PBEsol on r2SCAN geometries predicts that one impact of a neutral 25 eV He atom on pristine W(100) (incident along the normal, on a line that passes 0.46 Å from W at the top and 1.80 Å from W 1.5 Å below the top, slab at 0 K, at the moment of the greatest force on the projectile) (remark: not checked against measurements; one trajectory, not a mean) has an E_pot − E_pot(slab at rest, projectile at ∞) of 20.02 eV.